First-principles data

the gas-phase dissociative ionization e⁻ + Co(CO)(NO)(OH2) → Co(CO)(OH2) + NO⁺ + 2 e⁻ by PBE0-D3(BJ)//ωB97X-D3(BJ) (remark: not checked against measurements) → thermodynamic threshold (T = 0 K) 11.40 eV
the gas-phase dissociative ionization e⁻ + Me2NNH2 → NMe2⁺ + NH2 + 2 e⁻, parent molecule: 1,1-dimethylhydrazine by PBE0-D3(BJ)//ωB97X-D3(BJ) (remark: a ground state's spin is unsure; the ion is taken intact, though it has a lower isomer) → thermodynamic threshold (T = 0 K) 11.17 eV
dissociative electron attachment to gas-phase MoOClI yielding MoClI⁻ + O by CCSD(T)//ωB97X-D3(BJ) (remark: not checked against measurements; a large triples correction) → thermodynamic threshold (T = 0 K) 4.07 eV
gas-phase reaction e + Hf(SH) → Hf⁺ + SH + 2e by PBE0-D3(BJ)//ωB97X-D3(BJ) (remark: not checked against measurements; an atom's spin-orbit lowering may be too small; the neutral has a lower form) → thermodynamic threshold (T = 0 K) 10.36 eV
the gas-phase ion-pair formation e⁻ + GaHI2 → GaHI⁺ + I⁻ + e⁻ by B2GP-PLYP-D3(BJ)//ωB97X-D3(BJ) (remark: not checked against measurements) → thermodynamic threshold (T = 0 K) 7.27 eV
gas-phase dissociative electron attachment e⁻ + SiHEt2 → SiHEt⁻ + C2H5 by ωB97M-V//ωB97X-D3(BJ) (remark: not checked against measurements) → thermodynamic threshold (T = 0 K) 1.77 eV
the gas-phase dissociative ionization e⁻ + GaBr3(SMe2) → GaBr3 + Me2S⁺ + 2 e⁻ by B2GP-PLYP-D3(BJ)//ωB97X-D3(BJ) (remark: not checked against measurements) → thermodynamic threshold (T = 0 K) 9.71 eV
dissociative electron ionisation of an isolated SiCl2Br2 molecule into SiClBr2⁺, atomic chlorine and 2 outgoing electrons by CCSD(T)//ωB97X-D3(BJ) (remark: not checked against measurements) → thermodynamic threshold (T = 0 K) 12.21 eV
gas-phase dissociative ionization e⁻ + MoO2(NMe2) → MoO2 + NMe2⁺ + 2 e⁻ by CCSD(T)//ωB97X-D3(BJ) (remark: not checked against measurements; some of this molecule's thresholds have a large triples correction; a ground state's spin is unsure; the ion is taken intact, though it has a lower isomer) → thermodynamic threshold (T = 0 K) 12.97 eV
gas-phase dissociative ionization e⁻ + Re(NMe2) → Re + NMe2⁺ + 2 e⁻ by r2SCAN-D4//ωB97X-D3(BJ) (remark: not checked against measurements; a ground state's spin is unsure; the ion is taken intact, though it has a lower isomer) → thermodynamic threshold (T = 0 K) 11.01 eV
the gas-phase dissociative ionization e⁻ + MoCl3(OEt) → MoCl2(OEt)⁺ + Cl + 2 e⁻ by PBE0-D3(BJ)//ωB97X-D3(BJ) (remark: not checked against measurements) → thermodynamic threshold (T = 0 K) 11.26 eV
gas-phase reaction e + BF3(NH3) → NH3⁺ + BF3 + 2e by B2GP-PLYP-D3(BJ)//ωB97X-D3(BJ) (remark: not checked against measurements) → thermodynamic threshold (T = 0 K) 10.86 eV